Cd₃HgSe₆Zn₂ in Cm | DFT (r2SCAN) | calculated E_gap: 0.73 eV
Al₃InP₂Sb₂ in Cm, on the lattice of GaAl3P2Sb2 | HSEsol+SOC | calculated E_gap: 1.28 eV
spinel Al₂CdO₄, +1.5% shear strain between [110] and [001] | hybrid DFT (HSE06) | calculated E_gap: 4.42 eV
Ag₃AlSn₂Sr₆ in C2 | sX-LDA | calculated E_gap: 0.00 eV
PbTe in P6₃/mmc | MS2 (remark: doubtful: the gap is so narrow that the bands may be crossed or inverted) | calculated E_gap: 0.05 eV [experimental value: PbTe (phase not stated): band gap 0.3 eV (300 K, direct, at L point)]
Al₂Ga₃P₃Sb₂ in Imm2, -1% biaxial strain in the (001) plane | hybrid DFT (HSE06) | calculated E_gap: 0.94 eV
Ta₅W₃ in P4/mmm | HSE12 | calculated E_gap: 0.00 eV
Te₂V in P-3m1, +2.4% shear strain between [1-100] and [0001] | mBEEF | calculated E_gap: 0.00 eV